Simulation summary

body-centered cubic lanthanum / DFT (r2SCAN) / density: 6.03 g/cm³ / cohesive energy: 3.83 eV/atom / states at Fermi level: 1.463 per eV per atom [observed: density 5.98 g/cm³ (γ, bcc, phase stable above 868 C); La (P63/mmc): cohesive energy 431 kJ/mol, or 4.467 eV per atom (heat of atomisation)]
Ag2MgSiTe4 (space group I-42m) / DFT (r2SCAN) / density: 5.16 g/cm³ / energy above competing phases: 18 meV/atom / cohesive energy: 2.98 eV/atom
cubic antiperovskite Ba3SbN (space group Pm-3m) / DFT (r2SCAN) / density: 5.43 g/cm³ / energy above competing phases: 60 meV/atom / cohesive energy: 3.72 eV/atom
CaMnSe2 (space group R-3m) / r2SCAN+rVV10 / density: 4.63 g/cm³ / energy above competing phases: 54 meV/atom / cohesive energy: 4.35 eV/atom
ScIn3S6 (space group R3) / DFT (r2SCAN) / density: 4.38 g/cm³ / energy above competing phases: 38 meV/atom / cohesive energy: 3.98 eV/atom
BaV2O6 (space group C222) / DFT (r2SCAN) / density: 3.92 g/cm³ / energy above competing phases: -12 meV/atom / cohesive energy: 6.00 eV/atom
GdMnAl4 (space group Cmcm) / DFT (r2SCAN) / density: 4.86 g/cm³ / energy above competing phases: 90 meV/atom / cohesive energy: 3.93 eV/atom / states at Fermi level: 0.43 per eV per atom
scheelite samarium vanadate / DFT (r2SCAN) / density: 5.91 g/cm³ / energy above competing phases: 21 meV/atom
Ca4Al15 (space group R-3m) / DFT (r2SCAN) / density: 2.50 g/cm³ / energy above competing phases: 107 meV/atom / cohesive energy: 3.40 eV/atom / states at Fermi level: 0.45 per eV per atom
Tb2GaSe (space group Cmcm) / DFT (r2SCAN) / density: 8.07 g/cm³ / energy above competing phases: -7 meV/atom / states at Fermi level: 0.38 per eV per atom
ordered Rb1.75K0.25NaCeF6 (space group P1) / r2SCAN+U / density: 3.96 g/cm³ / energy above competing phases: 38 meV/atom
ordered ScTe0.5Se0.5 (space group R3m) / DFT (r2SCAN) / density: 5.43 g/cm³ / energy above competing phases: 43 meV/atom / cohesive energy: 4.78 eV/atom / states at Fermi level: 0.12 per eV per atom
SmNbN2 (space group Pnma) / DFT (r2SCAN) / density: 8.56 g/cm³ / energy above competing phases: -1 meV/atom / states at Fermi level: 0.25 per eV per atom
Lu24Cu23BO72 (space group P-1) / r2SCAN+U / density: 8.68 g/cm³ / energy above competing phases: 91 meV/atom
Li2Ca4Si4O13 (space group P-1) / DFT (r2SCAN) / density: 2.90 g/cm³ / energy above competing phases: 4 meV/atom / cohesive energy: 6.06 eV/atom
Sc2Ir12Si7 (space group P-6) / DFT (r2SCAN) / density: 14.05 g/cm³ / energy above competing phases: -10 meV/atom / cohesive energy: 6.86 eV/atom / states at Fermi level: 0.26 per eV per atom
KTa2S4 (space group Imm2), no spin / r2SCAN+rVV10 / density: 5.66 g/cm³ / cohesive energy: 5.67 eV/atom / states at Fermi level: 0.334 per eV per atom
ordered Mg0.0625Cd0.4375Zn0.5Se0.5S0.5 (space group P1) / DFT (r2SCAN) / density: 4.85 g/cm³ / energy above competing phases: 85 meV/atom / cohesive energy: 2.86 eV/atom
Li6Ni9(PO4)8 (space group P-1) / r2SCAN+U / density: 4.01 g/cm³ / energy above competing phases: 1 meV/atom
Hf5Si4 (space group P4_12_12) / DFT (r2SCAN) / density: 10.50 g/cm³ / energy above competing phases: 6 meV/atom / cohesive energy: 6.45 eV/atom / states at Fermi level: 0.51 per eV per atom
HfIrZn (space group Pnma) / DFT (r2SCAN) / density: 14.42 g/cm³ / energy above competing phases: 99 meV/atom / cohesive energy: 5.73 eV/atom / states at Fermi level: 0.33 per eV per atom
Ti2PdN (space group P6_3/mmc) / DFT (r2SCAN) / density: 7.08 g/cm³ / energy above competing phases: 52 meV/atom / cohesive energy: 5.80 eV/atom / states at Fermi level: 0.78 per eV per atom
LiPrO2 (space group P2_1/c) / DFT (r2SCAN) / density: 5.89 g/cm³ / energy above competing phases: -7 meV/atom
Ca7AlIr16O48 (space group Cm) / DFT (r2SCAN) / density: 7.63 g/cm³ / energy above competing phases: 61 meV/atom / cohesive energy: 5.10 eV/atom
Cu8BeAl7O16 (space group R-3m) / B3LYP / density: 4.98 g/cm³ / energy above competing phases: 68 meV/atom
corundum-type In2O3 (space group R-3c) / DFT (r2SCAN) / density: 7.23 g/cm³ / energy above competing phases: 21 meV/atom / cohesive energy: 4.49 eV/atom [observed: density 7.3115 g/cm³ (α, corundum); In2O3 (cubic, Ia-3): cohesive energy 4.4626 eV per atom (0 K)]
Cu2CdSiTe2S2 (space group C2) / r2SCAN+rVV10 / density: 5.32 g/cm³ / energy above competing phases: 52 meV/atom / cohesive energy: 3.58 eV/atom
tristrontium tungstate (space group P2_1/c) / DFT (r2SCAN) / density: 6.11 g/cm³ / energy above competing phases: 6 meV/atom / cohesive energy: 6.03 eV/atom
Bi16Sn15WO56 (space group P-1) / DFT (r2SCAN) / density: 8.48 g/cm³ / energy above competing phases: 37 meV/atom / cohesive energy: 4.49 eV/atom
α-sodium thioantimonate / r2SCAN+rVV10 / density: 2.92 g/cm³ / energy above competing phases: -20 meV/atom / cohesive energy: 3.26 eV/atom
rock salt lanthanum monosulfide (space group Fm-3m) / r2SCAN+rVV10 / density: 5.63 g/cm³ / cohesive energy: 6.12 eV/atom / states at Fermi level: 0.574 per eV per atom [observed: density 5.61 g/cm³ (cubic, 298 K), cohesive energy 281.16 kcal/mol]
tetragonal Ni12P5 / DFT (r2SCAN) / density: 7.80 g/cm³ / energy above competing phases: -2 meV/atom / cohesive energy: 4.75 eV/atom / states at Fermi level: 0.55 per eV per atom [observed: density 7.64 g/cm³ (X-ray)]